bare Pt(111), surface Pt atom (bonded to 9 Pt, and to Cl of the adsorbate; 0.1 Å above the adsorbate-free surface's top heavy atom) beside reacted ClF3 (split into ClF (on Pt) and 2 × F (on Pt)), coverage 0.94 per nm² by PBEsol ΔSCF on r2SCAN+rVV10 geometries (remark: its lab check passed, but had no case like this; other products may be lower) → Pt 4f7/2 core-level binding energy relative to EF (calibrated against one experimental peak) 71.19 eV, Pt 4f7/2 CLS relative to the substrate component 0.13 eV